Computed values

| Crystal | Space group | Method | Result |
|---|---|---|---|
| CsKC2 | Pnma, no. 62 | r2SCAN | nearest neighbours (C–C) 1.26 Å; nearest neighbours (K–C) 2.98 Å; nearest neighbours (Cs–C) 3.36 Å |
| ScTaS4 | C2/m, no. 12 | r2SCAN+rVV10 | nearest neighbours (Ta–S) 2.42 Å; nearest neighbours (Sc–S) 2.54 Å |
| NiPtTe2 | P3m1, no. 156 | r2SCAN+rVV10 | nearest neighbours (Ni–Te) 2.47 Å; nearest neighbours (Pt–Te) 2.61 Å |
| V6FeSi | Pm-3, no. 200 | r2SCAN | nearest neighbours (V–V) 2.29 Å; nearest neighbours (V–Fe) 2.59 Å; nearest neighbours (V–Si) 2.61 Å |
| NaLaIn2Cl6 | R3, no. 146 | r2SCAN+rVV10 | nearest neighbours (Na–Cl) 2.73 Å; nearest neighbours (La–Cl) 2.76 Å; nearest neighbours (In–Cl) 3.15 Å |
| MgHfNiPt | F-43m, no. 216 | r2SCAN | nearest neighbours (Hf–Pt) 2.74 Å; nearest neighbours (Mg–Ni) 2.74 Å |
| NaTl2MnCl5 | Cmc2_1, no. 36 | r2SCAN+U+rVV10 | nearest neighbours (Mn–Cl) 2.53 Å; nearest neighbours (Na–Cl) 2.58 Å; nearest neighbours (Tl–Cl) 3.05 Å |
| Fr2MnBr4 | P2_1/m, no. 11 | r2SCAN+U+rVV10 | nearest neighbours (Mn–Br) 2.49 Å; nearest neighbours (Fr–Br) 3.61 Å |
| Sc8CSe4S3 | R-3m | r2SCAN | nearest neighbours (Sc–C) 2.34 Å; nearest neighbours (Sc–S) 2.55 Å; nearest neighbours (Sc–Se) 2.72 Å |
| Ba2AgPuO6 | C2/m, no. 12 | r2SCAN | nearest neighbours (Pu–O) 2.01 Å; nearest neighbours (Ag–O) 2.37 Å; nearest neighbours (Ba–O) 2.68 Å |
| Ni7Sn2GeAs2 | I4/mmm | r2SCAN | nearest neighbours (Ni–As) 2.29 Å; nearest neighbours (Ni–Ge) 2.51 Å; nearest neighbours (Ni–Ni) 2.51 Å; nearest neighbours (Ni–Sn) 2.58 Å |
| YAgSeS | Cmm2 | r2SCAN | nearest neighbours (Ag–S) 2.64 Å; nearest neighbours (Ag–Se) 2.69 Å; nearest neighbours (Y–S) 2.76 Å |
| NH4Fe3(SO4)2(OH)6 | C2, no. 5 | r2SCAN+U+rVV10 | nearest neighbours (H–O) 0.98 Å; nearest neighbours (N–H) 1.02 Å; nearest neighbours (S–O) 1.47 Å; nearest neighbours (Fe–O) 1.97 Å |
| K2CdPu3O12 | P-1, no. 2 | r2SCAN+U | nearest neighbours (Pu–O) 1.77 Å; nearest neighbours (Cd–O) 2.26 Å; nearest neighbours (K–O) 2.78 Å |
| Ta2NbW | P4/mmm, no. 123 | r2SCAN | nearest neighbours (Ta–W) 2.80 Å; nearest neighbours (Ta–Nb) 2.86 Å |
| Ba6IrPtAg2 | R3 | r2SCAN | nearest neighbours (Ba–Ir) 3.04 Å; nearest neighbours (Ba–Pt) 3.14 Å; nearest neighbours (Ba–Ag) 3.38 Å |